Calculated properties

1. the reaction HCOOH* → CHOH* + O* on Ru(0001) precovered with 4.9 C2H5 per nm², 1.02 nm² cell: harmonic transition-state theory on r²SCAN+rVV10//rev-vdW-DF2 (remark: the same calculation in rev-vdW-DF2 missed its lab check on clean surfaces' barriers; the layer rearranges into a higher form than its reference, and a lower one may exist; an adsorbed state may be short-lived; the layer has a lower arrangement that the search missed; the barrier may be too high, as the path starts above the reactants' lowest state; the search may have missed a lower arrangement of the layer) log10 of the reverse reaction rate per site in s⁻¹ at unit coverages and 300 °C -2.2
2. HI* → H* + I* on CH₂CHCH₂-precovered Ir(111) (2.9 CH₂CHCH₂/nm²), 1.03 nm² cell: harmonic transition-state theory on optB88-vdW//rev-vdW-DF2 (remark: the same calculation in rev-vdW-DF2 missed its lab check on clean surfaces' barriers; no saddle, as the path falls straight to the products) log10 of the reverse reaction rate per site in s⁻¹ at unit coverages and 300 °C 0.5
3. the reaction cyclo[C(CH2CH3)(SiI3)CHCHCHCH]* → (EtCp)* + SiI3* on Ni/Si-terminated NiSi(010) (axes b < a < c): harmonic transition-state theory on r²SCAN+rVV10//rev-vdW-DF2 (remark: the same calculation in rev-vdW-DF2 missed its lab check on barriers; an adsorbate has partly split; the surface itself rearranges) log10 of the reverse reaction rate per site in s⁻¹ at unit coverages and 300 °C -9.8
4. the reaction Al(CH3)2* + RhCl(CO)2* → Al(CH3)2Cl* + Rh(CO)2* on Rh(111): harmonic transition-state theory on rev-vdW-DF2 (remark: this method missed its lab check on barriers; a ligand is bound by another atom than usual) log10 of the reverse reaction rate per site in s⁻¹ at unit coverages and 300 °C 10.8
5. reaction SiHCl₃* → SiHCl₂* + Cl* on Si-terminated IrSi(011) (axes b < a < c) precovered with 19.1 Ir per nm², 1.57 nm² cell: harmonic transition-state theory on optB88-vdW//rev-vdW-DF2 (remark: the same calculation in rev-vdW-DF2 missed its lab check on clean surfaces' barriers; an adsorbed state may be short-lived; the surface itself rearranges; the saddle is mainly another motion than the bond's breaking) log10 of the reverse reaction rate per site in s⁻¹ at unit coverages and 300 °C -4.1
6. reaction ScI* + H* → Sc* + HI* on Sc/Si-terminated ScSi(010) (axes c < a < b): harmonic transition-state theory on RPBE//rev-vdW-DF2 (remark: the saddle is mainly another motion than the bond's breaking) log10 of the reverse reaction rate per site in s⁻¹ at unit coverages and 300 °C 12.4
7. formation of CoCl* and Cl* from CoCl₂* on the Al/Co-terminated CoAl(110) slab with CH₃ preadsorbed at a surface density of 6.6 nm⁻², 0.91 nm² cell: harmonic transition-state theory on RPBE//rev-vdW-DF2 log10 of the reverse reaction rate per site in s⁻¹ at unit coverages and 300 °C 10.3, log10 γ (reaction probability per gas-phase collision with the surface, no blocking by the layer, 300 °C) -5.7
8. reaction Hf(CH3O)(MeCp)2(NH)* + H* → Hf(MeCp)2(NH)* + CH3OH* on Hf/N-terminated HfN(100): harmonic transition-state theory on optB88-vdW//rev-vdW-DF2 (remark: the same calculation in rev-vdW-DF2 missed its lab check on barriers; an adsorbate's ring lies on the surface, and has nearly left its metal; a much lower path may exist; only an estimate, as no saddle converged) log10 of the reverse reaction rate per site in s⁻¹ at unit coverages and 300 °C -2.8
9. *Ti(CH₃)Cl₃ + *SiH₃ → *Ti(CH₃)Cl₂ + *SiH₃Cl on the mixed Si/Ti-terminated Ti₅Si₃(0001) surface: harmonic transition-state theory on RPBE//rev-vdW-DF2 (remark: the program warned about an electronic state; no saddle was found on the path) log10 of the reverse reaction rate per site in s⁻¹ at unit coverages and 300 °C 0.4
10. reaction C6H6* → cyclo[CCHCHCHCHCH]* + H* on Si-terminated Mo3Si(110) precovered with 17.7 Si per nm², 1.35 nm² cell: harmonic transition-state theory on optB88-vdW//rev-vdW-DF2 (remark: the same calculation in rev-vdW-DF2 missed its lab check on clean surfaces' barriers; the surface itself rearranges; the layer rearranges into a lower form than its reference; the search may have missed a lower arrangement of the layer) log10 of the reverse reaction rate per site in s⁻¹ at unit coverages and 300 °C 2.6
11. Mo(C₆H₆)₂* → Mo(C₆H₆)* + C₆H₆* on Mo(110): harmonic transition-state theory on r²SCAN+rVV10//rev-vdW-DF2 (remark: the same calculation in rev-vdW-DF2 missed its lab check on barriers; an adsorbate's ring lies on the surface, and has nearly left its metal; the path may rise further; only an estimate, as no saddle converged) log10 of the reverse reaction rate per site in s⁻¹ at unit coverages and 300 °C -20.2
12. the reaction Si(CH3)3(OC(CH3)(CHC(CH3)(O)))* → Si(CH3)2(OC(CH3)(CHC(CH3)(O)))* + CH3* on Co(0001): harmonic transition-state theory on RPBE//rev-vdW-DF2 (remark: DFT didn't follow the whole path) log10 of the reverse reaction rate per site in s⁻¹ at unit coverages and 300 °C -0.5, log10 of the reactive sticking coefficient at 300 °C -29.3
13. Si₂H₆* + Br* → SiH₃SiH₂* + HBr* on Si-terminated TaSi₂(101̄2) with a Br precoverage of 7.9 per nm², 1.53 nm² cell: harmonic transition-state theory on r²SCAN+rVV10//rev-vdW-DF2 (remark: the same calculation in rev-vdW-DF2 missed its lab check on clean surfaces' barriers; the surface itself rearranges; an adsorbed state may be short-lived; the layer has a lower arrangement that the search missed; the barrier may be too high, as the path starts above the reactants' lowest state; the layer rearranges into a higher form than its reference, and a lower one may exist; may include a further rebuilding of the surface) log10 of the reverse reaction rate per site in s⁻¹ at unit coverages and 300 °C 0.5
14. SiH₄* → SiH₃* + H* step on Co/Si-terminated CoSi(100) carrying 3.2 preadsorbed N,N'-dimethylacetamidinate (Me-amd) ligands per nm², 1.56 nm² cell, Me-amd: N,N'-dimethylacetamidinate: harmonic transition-state theory on optB88-vdW//rev-vdW-DF2 (remark: the same calculation in rev-vdW-DF2 missed its lab check on clean surfaces' barriers; the layer rearranges into a lower form than its reference; the layer has a lower arrangement that the search missed) log10 of the reverse reaction rate per site in s⁻¹ at unit coverages and 300 °C 7.2
15. reaction TiCp2* + H* → Ti(Cp)* + CpH* on Si-terminated C49-TiSi2(021) (axes a < c < b): harmonic transition-state theory on RPBE//rev-vdW-DF2 (remark: the saddle is only one stage's, and another may be higher; DFT didn't follow the whole path) log10 of the reverse reaction rate per site in s⁻¹ at unit coverages and 300 °C -1.5
16. reaction Zr(CH3CH(CH2)CH3)CpCl2* → Zr(CH3C(CH2)CH3)CpCl2* + H* on Al-terminated D023-ZrAl3(110): harmonic transition-state theory on rev-vdW-DF2 (remark: this method missed its lab check on barriers; a bond is so stretched that an adsorbate may be little more than its pieces; the barrier may be too low, as DFT didn't follow the whole path) log10 of the reverse reaction rate per site in s⁻¹ at unit coverages and 300 °C 10.5
17. NiCl₂* → NiCl* + Cl* step on Ni-terminated δ-Ni₂Si(100), indexed with b < a < c, at an Si precoverage of 13.4 nm⁻², 1.05 nm² cell: harmonic transition-state theory on r²SCAN+rVV10//rev-vdW-DF2 (remark: the same calculation in rev-vdW-DF2 missed its lab check on clean surfaces' barriers; the surface itself rearranges; the saddle is mainly another motion than the bond's breaking) log10 of the reverse reaction rate per site in s⁻¹ at unit coverages and 300 °C 3.9
18. splitting of surface-bound Al(CH₃)₂Cl into adsorbed Al(CH₃)₂ and one chlorine adatom on the aluminum-terminated (110) face of Al₃Ta precovered with 8.6 carbon atoms per square nanometer, 1.4 nm² cell: harmonic transition-state theory on optB88-vdW//rev-vdW-DF2 (remark: the same calculation in rev-vdW-DF2 missed its lab check on clean surfaces' barriers; the surface itself rearranges; the layer rearranges into a higher form than its reference, and a lower one may exist; the layer rearranges into a lower form than its reference; the layer has a lower arrangement that the search missed; may include a further rebuilding of the surface; further bonds break past the saddle) log10 of the reverse reaction rate per site in s⁻¹ at unit coverages and 300 °C 4.1
19. reaction SiH₂I₂* → SiH₂I* + I* on Si-terminated PtSi(011) (axes b < a < c) precovered with 5.1 F per nm², 1.58 nm² cell: harmonic transition-state theory on optB88-vdW//rev-vdW-DF2 (remark: the same calculation in rev-vdW-DF2 missed its lab check on clean surfaces' barriers; the barrier may be too high, as the path starts above the reactants' lowest state; the surface itself rearranges; the layer rearranges into a higher form than its reference, and a lower one may exist) log10 of the reverse reaction rate per site in s⁻¹ at unit coverages and 300 °C 5.1, log10 γ (reaction probability per gas-phase collision with the surface, no blocking by the layer, 300 °C) -8.3
20. the reaction Mo(NH3)I3* → MoI3* + NH3* on Mo/N-terminated β-Mo2N(001): harmonic transition-state theory on rev-vdW-DF2 (remark: this method missed its lab check on barriers; the program warned about an electronic state; no saddle, as the path falls straight to the products; further bonds break past the saddle) log10 of the reverse reaction rate per site in s⁻¹ at unit coverages and 300 °C 7.5
21. the reaction TaNI4* + H* → TaNI3* + HI* on N-terminated ε-TaN(10-11): harmonic transition-state theory on optB88-vdW//rev-vdW-DF2 (remark: the same calculation in rev-vdW-DF2 missed its lab check on barriers; the path's real top is probably higher; only an estimate, as no saddle converged) log10 of the reverse reaction rate per site in s⁻¹ at unit coverages and 300 °C 1.4
22. RuCl₄* dissociation to RuCl₃* + Cl* on the Ru/Si termination of CsCl-type RuSi(110), Si-precovered at 14.4 nm⁻², 0.97 nm² cell: harmonic transition-state theory on rev-vdW-DF2 (remark: this method missed its lab check on clean surfaces' barriers; the surface itself rearranges; the layer rearranges into a higher form than its reference, and a lower one may exist; an adsorbed state may be short-lived; no saddle was found on the path; further bonds break past the saddle) log10 of the reverse reaction rate per site in s⁻¹ at unit coverages and 300 °C -27.1